First-principles data

| compound | symmetry | case | functional | remark | result |
|---|---|---|---|---|---|
| cubic Pt (platinum) | Fm-3m | Cl interstitial defect, lowest-energy site, Cl coordinated by 4 Pt, relative to gas-phase Cl<sub>2</sub> | PBEsol on rescaled r2SCAN geometries | not checked against measurements; run without spin, though r2SCAN would give the crystal moments; the small cell strains the interstitial, raising its energy | solution energy without ZPE correction 5.43 eV; E<sub>sol</sub> incl. r2SCAN ZPE 5.49 eV |
| K_i in amorphous AlN | - | q = +1, midgap Fermi level, mean over the most stable site in each supercell | PBEsol on r2SCAN geometries | not checked against measurements; a learned potential made the glass; the glass settled further in some cells | insertion energy relative to bulk K 0.77 eV; insertion energy relative to an isolated K atom -0.16 eV |
| an extra Na atom in amorphous Ti37Al27C36 | - | relaxed from the largest voids, mean over sites | RPBE on r2SCAN geometries | not checked against measurements; a learned potential made the glass; the glass settled further at some sites | insertion energy relative to bulk Na 1.94 eV |
| an extra Cd atom in amorphous InGaZnO4 | - | charge +2, Fermi level at mid-gap, mean over cells' lowest sites | r2SCAN | not checked against measurements; a learned potential made the glass; the glass settled further in some cells | insertion energy relative to bulk Cd -2.04 eV; insertion energy relative to an isolated Cd atom -3.11 eV |
| hexagonal tantalum aluminum carbide Ta<sub>2</sub>AlC | P6<sub>3</sub>/mmc | W substituting for Ta | optB86b-vdW on r2SCAN geometries | not checked against measurements | defect formation energy of dissolved W, chemical potentials fixed by bulk W and bulk Ta 1.04 eV |
| cubic Al<sub>3</sub>Sc (scandium trialuminide) | Pm-3m | Na substituting for Al, chemical potentials bounded by the elemental phases or spontaneous vacancy formation, competing compounds not considered | RPBE on r2SCAN geometries | not checked against measurements | dissolution energy of Na from bulk Na (Al-rich) 1.70 eV; dissolution energy of Na from bulk Na (Sc-rich) 1.11 eV |
| interstitial Ir in a-SiN:H with 20 at.% H | - | q = +2, midgap Fermi level, mean over the most stable site in each supercell | HSE06 on r2SCAN geometries | not checked against measurements; the glass is a bond-switching model; charge or spin leaves the guest in some cells; the glass settled further in some cells; this method may prefer other sites | insertion energy relative to an isolated Ir atom -2.60 eV |
| cubic Mo (molybdenum) | Im-3m | C at a vacancy trap site, carbon uptake from CH<sub>4</sub> with H<sub>2</sub> evolution, at a site bordered by 5 Mo, counting the cost of creating the vacancy | r2SCAN | not checked against measurements | solution energy without ZPE correction 4.20 eV; ZPE-corrected solution energy 3.64 eV |
| Cu_i in amorphous La<sub>2</sub>O<sub>3</sub> | - | q = +1, midgap Fermi level, mean over the most stable site in each supercell | HSE06 on r2SCAN geometries | not checked against measurements; a learned potential made the glass; the glass settled further in some cells | insertion energy relative to an isolated Cu atom -3.17 eV |
| hexagonal Zr (zirconium) | P6<sub>3</sub>/mmc | Ni interstitial defect | r2SCAN | not checked against measurements | E<sub>sol</sub>(Ni) vs. bulk Ni 0.75 eV |
| cubic CoSi<sub>2</sub> (cobalt disilicide) | Fm-3m | Ni interstitial defect | PBEsol on r2SCAN geometries | not checked against measurements; it pushes an atom of Co off its site | E<sub>sol</sub>(Ni) vs. bulk Ni -0.94 eV |
| cubic HfN (hafnium mononitride) | Fm-3m | Pt substituting for Hf | PBEsol on r2SCAN geometries | not checked against measurements | defect formation energy of dissolved Pt, chemical potentials fixed by bulk Pt and bulk Hf 5.26 eV |
| Co_i in amorphous Si<sub>2</sub>N<sub>2</sub>O | - | q = +2, midgap Fermi level, mean over the most stable site in each supercell | PBEsol on r2SCAN geometries | not checked against measurements; a learned potential made the glass; the guest binds to a flaw of the glass in some cells; the glass settled further in some cells | insertion energy relative to bulk Co 4.21 eV; insertion energy relative to an isolated Co atom -1.61 eV |
| vanadium interstitial in amorphous SiO<sub>2</sub> | - | q = +2, midgap Fermi level, mean over the most stable site in each supercell | r2SCAN | not checked against measurements; a learned potential made the glass | insertion energy relative to bulk V 2.02 eV; insertion energy relative to an isolated V atom -2.63 eV |
| Mo_i in amorphous Si<sub>2</sub>N<sub>2</sub>O | - | q = +3, midgap Fermi level, mean over the most stable site in each supercell | PBEsol on r2SCAN geometries | not checked against measurements; a learned potential made the glass; the guest binds to a flaw of the glass in some cells | insertion energy relative to bulk Mo 6.55 eV; insertion energy relative to an isolated Mo atom -0.57 eV |
| a-Al<sub>2</sub>SiO<sub>5</sub> | - | one He atom, lowest-energy site in one cell, centered 2.55 Å from the nearest atom of the pristine glass, shortest contact He–O 2.58 Å | r2SCAN+rVV10 | not checked against measurements; a learned potential made the glass | ΔE<sub>sol</sub> (free gas → dissolved state, negative if exothermic) 0.05 eV; ZPE correction to E<sub>sol</sub> 0.04 eV |